## K2MgGeS4 (I-42m)
MACE-MPA-0 (machine-learned potential) results
softest optical mode frequency at q = 0 (negative if unstable): 67.17 cm-1

## trigonal Mg2Al2S2Se3 (P-3m1)
PBEsol+D3(BJ) results
softest optical mode frequency at q = 0 (negative if unstable): 41.52 cm-1

## trigonal Ta4Mo5 (P-3m1)
MACE-MPA-0 (machine-learned potential) results
softest optical mode frequency at q = 0 (negative if unstable): 108.8 cm-1

## monoclinic Al4TeSe2S (Pm)
HSE06+D3(BJ) results
softest optical mode frequency at q = 0 (negative if unstable): 61.09 cm-1

## tetragonal CdSn3S4 (P4/mmm)
DFT-PBEsol results
softest optical mode frequency at q = 0 (negative if unstable): 23.39 cm-1

## monoclinic Cd2Zn2SeTe3 (Cm)
DFT-r2SCAN results
softest optical mode frequency at q = 0 (negative if unstable): 32.38 cm-1

## orthorhombic Cd5Se3Te2 (Imm2), (010) in-plane biaxial strain of +1.6%, no out-of-plane cell relaxation
DFT-r2SCAN results
softest optical mode frequency at q = 0 (negative if unstable): 31.46 cm-1

## monoclinic LuScAl4S8 (C2/m), with the lattice vectors of LuScIn4S8
DFT-PBEsol results
softest optical mode frequency at q = 0 (negative if unstable): 67.32 cm-1

## rhombohedral BaGeO3 (R-3)
DFT-PBEsol results
softest optical mode frequency at q = 0 (negative if unstable): 96.49 cm-1
mean clamped-ion dielectric constant: 4.221
orientationally averaged refractive index in the long-wavelength limit: 2.054
signed birefringence (n_ε − n_ω): -0.063
experimental value: BaGeO3 (hexagonal): refractive index 1.726 (at 589 nm, greatest principal value)

## orthorhombic SrZnO2 (Pnma)
rigid-ion Morse (force field) results
softest optical mode frequency at q = 0 (negative if unstable): 32.52 cm-1

## tetragonal Ba2In2O5 (P4/mmm)
AM05 results
softest optical mode frequency at q = 0 (negative if unstable): 25.01 cm-1

## SiSe2 (C2221)
DFT-r2SCAN results
softest optical mode frequency at q = 0 (negative if unstable): -30.51 cm-1
mean clamped-ion dielectric constant: 5.875
orientationally averaged refractive index in the long-wavelength limit: 2.424

## rhombohedral YInSTe (R3m)
PET-MAD-S 1.6 (machine-learned potential) results
softest optical mode frequency at q = 0 (negative if unstable): 57.35 cm-1
average lattice thermal conductivity at 300 K: 1.501 W/mK
κ_L perpendicular to c at 300 K: 1.791 W/mK
lattice thermal conductivity parallel to c (300 K): 0.920 W/mK
average lattice thermal conductivity of the isotopically pure crystal at 300 K: 1.510 W/mK

## orthorhombic V5Al (Cmmm), pressurized to 15 GPa
PET-OMat-S (machine-learned potential) results
softest optical mode frequency at q = 0 (negative if unstable): 161.1 cm-1

## orthorhombic MnAlGe (Pnma), with the lattice vectors of MnAlSi
DFT-r2SCAN results
softest optical mode frequency at q = 0 (negative if unstable): 145.2 cm-1

## hexagonal RhSn (P6_3/mmc), with the lattice vectors of RhBi
WC results
softest optical mode frequency at q = 0 (negative if unstable): 103.2 cm-1